Simulation summary

Calculations on La2Pd3PtZn4 (P-4m2) with r2SCAN yield a width of the photon-energy range with hyperbolic dispersion of 0.00 eV and a mean imaginary part of the interband dielectric function from 800 to 2500 nm of 43. With r2SCAN+rVV10, we obtain for Ni5SbTe2 (I4/mmm) a width of the photon-energy range with hyperbolic dispersion of 0.00 eV and a mean imaginary part of the interband dielectric function from 800 to 2500 nm of 31. Calculations on La3Si4Zn2 (C2/m) with r2SCAN yield a width of the photon-energy range with hyperbolic dispersion of 0.00 eV and a mean imaginary part of the interband dielectric function from 800 to 2500 nm of 26. Calculations on Cu2Sn3 (R-3c) with r2SCAN yield a width of the photon-energy range with hyperbolic dispersion of 0.00 eV and a mean imaginary part of the interband dielectric function from 800 to 2500 nm of 83. Calculations on AlFeZr (Imma) with r2SCAN yield a width of the photon-energy range with hyperbolic dispersion of 0.00 eV and a mean imaginary part of the interband dielectric function from 800 to 2500 nm of 38. Calculations on CuMg8Pd2 (C2/m) with r2SCAN yield a width of the photon-energy range with hyperbolic dispersion of 0.00 eV and a mean imaginary part of the interband dielectric function from 800 to 2500 nm of 42. Calculations on N2TiY (R-3m) with r2SCAN yield a width of the photon-energy range with hyperbolic dispersion of 0.00 eV and a mean imaginary part of the interband dielectric function from 800 to 2500 nm of 8.5. Calculations on Al2Zn17 (R-3m) with r2SCAN yield a width of the photon-energy range with hyperbolic dispersion of 0.00 eV and a mean imaginary part of the interband dielectric function from 800 to 2500 nm of 90. With r2SCAN, we obtain for Ir2La3Mg (Ibam) a width of the photon-energy range with hyperbolic dispersion of 0.00 eV and a mean imaginary part of the interband dielectric function from 800 to 2500 nm of 37. With r2SCAN, we obtain for ordered La2Mg0.5Zn0.5 (P4/mmm) a width of the photon-energy range with hyperbolic dispersion of 0.00 eV and a mean imaginary part of the interband dielectric function from 800 to 2500 nm of 41. With r2SCAN, we obtain for Ga4PdY2Zn3 (P-4m2) a width of the photon-energy range with hyperbolic dispersion of 0.00 eV and a mean imaginary part of the interband dielectric function from 800 to 2500 nm of 33. Calculations on La2Mg3Ni2Zn (Cm) with r2SCAN yield a width of the photon-energy range with hyperbolic dispersion of 0.00 eV and a mean imaginary part of the interband dielectric function from 800 to 2500 nm of 34. With r2SCAN, we obtain for Ag2LaSr (P4/mmm) a width of the photon-energy range with hyperbolic dispersion of 0.00 eV and a mean imaginary part of the interband dielectric function from 800 to 2500 nm of 26. Calculations on Ag3Ca3P2Si (P-62m) with r2SCAN yield a width of the photon-energy range with hyperbolic dispersion of 0.06 eV and a mean imaginary part of the interband dielectric function from 800 to 2500 nm of 7.1. Calculations on Pt2ScY (P2_1/m) with r2SCAN yield a width of the photon-energy range with hyperbolic dispersion of 0.00 eV and a mean imaginary part of the interband dielectric function from 800 to 2500 nm of 31. With r2SCAN, we obtain for ZrCu4 (I4/m) a width of the photon-energy range with hyperbolic dispersion of 0.00 eV and a mean imaginary part of the interband dielectric function from 800 to 2500 nm of 34.